Simulation summary

wz-AlN:Sr,Ge with 4.17% Sr and 4.17% Ge as percentages of all cation sites, zero stress, one Al44Sr2Ge2N48 SQS supercell, coherent switching path through the planar layered-hexagonal structure by PBEsol (remark: not checked against measurements) -> switching barrier 241.5 meV per formula unit, energy of the reversed state relative to the start, with the dopants left in place 4.9 meV per formula unit, spontaneous polarization (half the charge switched along c) 131.2 μC/cm²
wz-Al0.75Sc0.25N:Ca,Zr with 8.33% Ca and 8.33% Zr as percentages of all cation sites, zero stress, one Al28Sc12Zr4Ca4N48 SQS supercell, coherent switching path through the planar layered-hexagonal structure by r2SCAN+rVV10 (remark: not checked against measurements) -> switching barrier 81.8 meV per formula unit, energy of the reversed state relative to the start, with the dopants left in place 8.7 meV per formula unit, spontaneous polarization (half the charge switched along c) 101.2 μC/cm²